Calculated properties

According to optB88-vdW//r2SCAN+rVV10, the reaction O-H* + HfCp(NMe2)3 → O-Hf(C5H5)(NMe2)2* + HNMe2 (HfCp(NMe2)3 = (cyclopentadienyl)tris(dimethylamido)hafnium) at a full inhibitor layer of HCOOH (bound by HCOOH + OH* → CHO2* + H2O; 4.1 per nm²), less one molecule per cell, on amorphous SiO2 surface bearing 4.1 OH groups per nm² (1.45 nm² supercell) (remark: not checked against measurements; one patch of a glass that a learned potential made; other bonds change too; the slab has a lower form) has a reaction energy from the separated reactants to the adsorbed products of -2.00 eV and a reaction energy between isolated reactants and isolated products of -1.52 eV.
According to r2SCAN+rVV10, the reaction Cl* + H* → HCl(g) (recombinative desorption) at neighbouring atoms of two dimers in one row (Si-Cl and Si-H) on H/Si(001)-(2×1) (H on the remaining sites, one C at the other end of the first atom's dimer) (2.36 nm² surface cell) (remark: not checked against measurements; a state with two lone dangling bonds may have a lower, spin-polarized form) has an energy change of reaction, final state = separated products of 3.32 eV, a reaction energy to the adsorbed products, before desorption of 3.16 eV and an energy required to desorb the gaseous product of 0.15 eV.
According to r2SCAN+rVV10, the reaction H* + H* → H2(g) (recombinative desorption) at the two atoms of the upper terrace's last dimer (Si-H and Si-H) on H-covered Si(001)-2×1 with rebonded SB steps (4.73 nm² surface cell) (remark: not checked against measurements; a bare dimer is flat rather than buckled in some state) has an energy change of reaction, final state = separated products of 2.09 eV, a reaction energy to the adsorbed products, before desorption of 2.07 eV and an energy required to desorb the gaseous product of 0.02 eV.
According to rev-vdW-DF2, the breakup of surface-bound NH2 into surface-bound NH and H fragments on (021)-oriented, Si-terminated C49 TiSi2 (crystal axes chosen so that a < c < b) (remark: not checked against measurements) has an energy of reaction with all species adsorbed separately of 0.10 eV.